First-principles data

- freestanding (001)-oriented Hf0.5Zr0.5O2 thin film 6 cation layers thick, cut from the ferroelectric orthorhombic Pca2_1 phase, polar axis c, Hf and Zr in alternate planes, at -3% biaxial strain, with 1 × (OH⁻ added on the positive face and H⁺ added on the negative face) per 25 Å² cell: one-shot HSE06 on r²SCAN+rVV10 orbitals and geometries (remark: not checked against measurements; sensitive to the arrangement of H; the k-mesh can miss a band edge) IP of the P+ surface 6.80 eV, ionization potential of the negatively polarized surface 7.43 eV, EA of the positively polarized surface 2.34 eV, depth of the conduction band minimum below the vacuum level of the negative polar face 2.97 eV, calculated energy gap (counting any surface states) 4.46 eV
- wurtzite beryllium monoxide, Cu(i) defect: DD-RSH-CAM (remark: a lower state may be missing; the carriers may be the host's own; a further charge may be stable; this method missed its lab check) lowest stable net charge -1 e
- O vacancy in a-InGaZnO4 (quench rate 270 K/ps), sample #6, 168 atoms: HISS + transition-state theory with r²SCAN prefactors (remark: a learned potential made the glass; not checked against measurements; the highest saddle's energy is only estimated) common logarithm of the defect's diffusion coefficient in cm² s⁻¹, charge state +2, 100 °C -19.2, common logarithm of the defect's diffusion coefficient in cm² s⁻¹, charge state +2, 200 °C -15.5, common logarithm of the defect's diffusion coefficient in cm² s⁻¹, charge state +2, 300 °C -13.1, common logarithm of the defect's diffusion coefficient in cm² s⁻¹, charge state +2, 400 °C -11.3
- extra barium atom in fluorosilicate glass (SiOF) with F content of 7%, q = +2, EF = Eg/2 above the VBM, average of the lowest-energy sites of all cells: DFT (r2SCAN) (remark: not checked against measurements; the glass is a bond-switching model) heat of solution relative to bulk Ba -2.84 eV, insertion energy relative to an isolated Ba atom -4.86 eV
- wurtzite AlN with Zn on 16.7% of the cation sites and Si on 16.7% of the cation sites, (0001) film at -2% biaxial strain, one quasi-random Al32Zn8Si8N48 cell: r²SCAN+rVV10 V/N_cation 20.16 Å^3, ratio of the c to the a lattice parameter 1.664, average internal structural parameter u 0.3739, average in-plane stress (positive = tensile, negative = compressive) -10.1 GPa
- a-HfO2 with an OH site density of 6.7 sites/nm², reaction Hf(NMe2)4 → HfC8H24N4(H)* (in which the surface's O-H bond parts, with what it took from the surface in brackets; Hf(NMe2)4 = tetrakis(dimethylamido)hafnium) at a full inhibitor layer of pyrrole (bound by pyrrole + OH* → C4H4N* + H2O; 3.3 per nm²), less one molecule per cell,, supercell area 1.19 nm², p_gas = 10 Pa: transition-state theory on HSE06-D3(BJ)//r²SCAN+rVV10 (remark: not checked against measurements; a product has no bond to the surface, and might desorb; from a constrained structure, not a true saddle; one patch of a glass that a learned potential made; the product can fall back, so it assumes a further step that takes 1 s; with estimated vibrations) log10 of the site-normalised net rate (s⁻¹) at 150 °C, parallel reactions not considered 0.0, log10 of the site-normalised net rate (s⁻¹) at 250 °C, parallel reactions not considered -3.5, log10 of the site-normalised net rate (s⁻¹) at 350 °C, parallel reactions not considered -6.2
- bare Si(100), with buckled dimers (p(2×2)), reaction MoCl5 → MoCl4* + Cl* (dissociative adsorption), 1.18 nm² cell: HSE06-D3(BJ)//r²SCAN+rVV10 (remark: not checked against measurements; an electron probably moves on adsorption; the surface has already gained unpaired spins) pre-reaction adsorption energy, negative when bound -5.22 eV
- non-crystalline In-Zn oxide of metal composition In:Zn = 1:3, O atom (neighbours Zn at 1.99 Å (which has 4 O), In at 2.06 Å (4 O), In at 2.18 Å (5 O), In at 2.44 Å (5 O); 2.7 Å from the defect) at an O vacancy (charge 0; the missing O was bonded to 2 In and 1 Zn; nearest metals Zn at 1.6 Å, In at 1.9 Å, In at 2.3 Å, Zn at 2.7 Å and Zn at 3.1 Å): DFT (r2SCAN) (remark: such values missed their lab check; a learned potential made the glass; it may ionize in a larger cell) ¹⁷O quadrupolar coupling constant C_Q -1.83 MHz, electric-field-gradient (EFG) asymmetry η 0.47
- splitting of chemisorbed SiI2 into adsorbed SiI and an iodine adatom on Si-terminated CoSi2(111): r²SCAN+rVV10//rev-vdW-DF2 (remark: the same calculation in rev-vdW-DF2 missed its lab check) activation energy from the adsorbed reactant 0.15 eV, saddle-point energy with respect to the gaseous reactant -2.76 eV
- 4H-carborundum, B(Si) defect, h configuration on the Si sublattice, M(q = 0) = 1 μ_B, M(q = -1) = 0 μ_B: hybrid DFT (HSE06) mass-weighted atomic displacement between the relaxed 0 and -1 charge states 1.82 amu^½ Å, largest shift in atomic position between the relaxed 0 and -1 charge states 0.36 angstrom
- A-lanthanum sesquioxide, Ta(i) defect: hybrid DFT (HSE06) nearest-neighbour distance dNN of Ta (neighbour: O), charge +5 1.98 angstrom, nearest-neighbour distance dNN of Ta (neighbour: O), charge +3 2.18 angstrom, nearest-neighbour distance dNN of Ta (neighbour: O), charge +2 2.21 angstrom, nearest-neighbour distance dNN of Ta (neighbour: O), charge +1 2.24 angstrom
- gallium-doped Al0.83Sc0.17N, hexagonal BN-like polymorph with planarity enforced, 50% cation-site doping, σ = 0, single SQS configuration, Ga24Al16Sc8N48: DFT (LDA) (remark: the same calculation in HSE06 missed its lab check) calculated energy gap (counting any defect levels) 2.26 eV
- gaseous InCl3(NMe3), name: trichloro(trimethylamine)indium: ωB97X-D3(BJ) distance from the indium centre to a ligand chlorine atom 2.325 angstrom, In–N distance 2.245 angstrom, bond angle ∠(Cl–In–Cl) 117 °, Cl–In–N valence angle 100 °
- bimolecular gas-phase exchange SiHCl3 + SiH(CH3)3 → SiH2Cl2 + SiCl(CH3)3: ωB97X-D3(BJ) entropy of reaction at 298 K and 1 bar 3.7 J/(mol K), ZPE contribution to the enthalpy of reaction 0.0 kJ mol⁻¹
- the aqueous cleavage of the Si-O bond of Si(OH)3-OSi(OH)3 (a cluster model of SiO2) by HF, 3 further explicit waters, etchant at 1 mol/L, associative path: ωB97M-V/SMD//B3LYP-D4 (remark: this method missed its lab check) contribution of the gas-phase electronic energy to Δ‡G at T = 25 °C -30.9 kJ mol⁻¹, implicit solvation contribution to the free energy barrier at 25 °C 14.3 kJ mol⁻¹, zero-point energy contribution to the Gibbs free energy of activation at 25 °C 16.1 kJ mol⁻¹, thermal enthalpy contribution to ΔG‡ at 25 °C -5.8 kJ mol⁻¹, entropy correction (-TΔS) to the Gibbs activation energy at 25 °C 64.7 kJ mol⁻¹
- monoclinic zirconium(IV) oxide, S(O) defect, 3-coordinate O site, mean O–Zr bond length 2.09 Å, spin-only moments 0 μB (charge +6) and 1 μB (charge +5), charge +6 in a higher-lying local minimum: hybrid DFT (HSE06) (remark: it has rearranged away from the named sites; one charge is never the lowest (negative U); an unsure charge correction; such values missed their lab check) Franck–Condon relaxation energy in charge state +6 after a vertical transition from charge state +5 3.11 eV, Franck–Condon relaxation energy in charge state +5 after a vertical transition from charge state +6 2.23 eV
- gas-phase reaction Ga(NMe2)2(OH) → Ga(NMe2)(OH) + NMe2: r²SCAN-D4//PBE0-D3(BJ) (remark: not checked against measurements) bond dissociation energy at 298 K (as an enthalpy) 270.2 kJ mol⁻¹
- Se–Ag pair (neutral atoms, isolated), energies in the center-of-mass system, classical scattering by the repulsive branch of the lowest state identified: scalar-relativistic ωB97M-V (remark: not checked against measurements) σMT(E = 100 eV) 4.52 Å², σMT(E = 300 eV) 2.94 Å², σMT(E = 1000 eV) 1.64 Å², σMT(E = 3000 eV) 0.857 Å²
- gallium monoarsenide in F-43m, no. 216, interstitial Cu at the intrinsic stacking fault on (111), q = +1: PBEsol on rescaled r²SCAN geometries (VASP) (remark: not checked against measurements; uncertain by about 0.005 eV from the potential step across the fault) minimum segregation energy over sites in the planar fault, for the side of the polar fault on which the defect has the lower energy, negative if bound to the fault -0.036 eV
- β-trisilicon tetranitride, Mg(Si) defect, charge -1, spin 1/2, about Cs symmetry, nucleus: Si with 4 N at 1.64 to 1.77 Å, 3.52 Å from the atom with the most spin, mean of 2 alike: r²SCAN on HSE06 geometries (remark: the isotropic part lacks core polarization) ²⁹Si Fermi contact term 4.05 MHz, ²⁹Si anisotropic HFCC A_aniso (A∥ = A_iso + 2A_aniso) -0.38 MHz
- amorphous SiO2 surface bearing 4.1 OH groups per nm², reaction O-H* + (O)2GaMe* → (O)3Ga* + CH4 (later ligand exchange; following O-H* + GaMe3 → O-GaMe2* + CH4 and then O-H* + O-GaMe2* → (O)2GaMe* + CH4; the grafted Ga is bonded to two O of the surface), surface cell area 1.45 nm²: transition-state theory on ωB97M-V//r²SCAN+rVV10 (remark: r2SCAN+rVV10 missed its lab check on barriers; may be largely strain; one patch of a glass that a learned potential made) log10 k (k in s⁻¹) at 100 °C -19.7, log10 k (k in s⁻¹) at 200 °C -12.9, log10 k (k in s⁻¹) at 300 °C -8.6, log10 k (k in s⁻¹) at 400 °C -5.5
- gallium-doped Al0.75Sc0.25N, hexagonal BN-like polymorph with planarity enforced, 8.33% cation-site doping, film constrained in plane to the (0001) net of the wurtzite phase, equibiaxial strain +3%, alloy modeled by one Al32Sc12Ga4N48 SQS: r²SCAN+rVV10 (remark: not checked against measurements) lattice parameter a 3.320 angstrom, unit-cell edge c 4.373 angstrom
- splitting of chemisorbed AlH3F into adsorbed AlH2F and a hydrogen adatom on Al-terminated Al3Ti(110): RPBE//rev-vdW-DF2 (remark: this method puts whole depositions too far uphill) surface reaction energy ΔE, each adsorbate in its own cell -0.13 eV
- hydrolytic cleavage of the silicon–oxygen bond of the SiO2 model compound Si(OSiH3)F2-OSiH3 facilitated by aqueous H3PO4, microsolvated by 3 extra waters, 1 mol/L etchant, associative route: ωB97M-V/SMD//B3LYP-D4 (remark: this method missed its lab check) relative electronic energy of intermediate 3 (adduct, separated reactants as zero) -12.5 kJ mol⁻¹, TS4 electronic energy relative to infinitely separated reactants (Si-O bond scission) -18.3 kJ mol⁻¹, ΔEel(separated reactants → product complex) -32.9 kJ mol⁻¹